DFT results

formula & case & method & remark & ΔE_rxn [eV] \\
\hline
O vacancy near the o-HfO2(100)/a-SiO2 interface & 0.7 Å into the orthorhombic HfO2 from interface 1, total charge 0, reaction: among the atoms of the O vacancy + H2, a step that breaks O-Si and forms Hf-O and Hf-H & HISS & one path at one site in one model; the start was held apart, and is no minimum; not checked against measurements & -1.26 \\
an As dangling bond (backed by one As, one Ga and one In) near the interface of Al2O3 on As-terminated In0.5Ga0.5As(001) & 1.3 Å into the In0.5Ga0.5As from interface 1, the upper As-terminated (001) face of In0.5Ga0.5As against Al2O3, total charge 0, reaction: As• + H2O → As-OH + H & HISS & one path at one site in one model; the released atom ends up bonded, not free; an end point may not be fully relaxed; may include a change elsewhere in the stack; the path dips below its start; not checked against measurements & 1.23 \\
regular Si-O bonding site near the all-amorphous interface of SiO2 on InGaZnO4 & 0.1 Å into the amorphous InGaZnO4 from interface 2, total charge 0, reaction: Si-O + H2 → Si-H + H-O & hybrid DFT (HSE06) & one path at one site in one model; an end point may not be fully relaxed; the path dips below its start; the path dips below its end; the products have a lower arrangement; not checked against measurements & 1.27 \\
trivalent silicon defect bonded to three oxygen atoms near the interface of SiO2 on the polar faces of 4H-SiC & 4.6 Å into the amorphous SiO2 from interface 1, the Si face, (0001), of 4H-SiC against SiO2, total charge 0, reaction: Si• + HCl → Si-Cl + H & HISS & one path at one site in one model; not checked against measurements & -0.30 \\
regular Hf-O bonding site near the all-amorphous interface of HfO2 on InGa3Zn2O8 & 1.6 Å into the amorphous HfO2 from interface 2, total charge 0, reaction: Hf-O + HF → Hf-F + H-O & RPBE & one path at one site in one model; the start was held apart, and is no minimum; not checked against measurements & -1.01 \\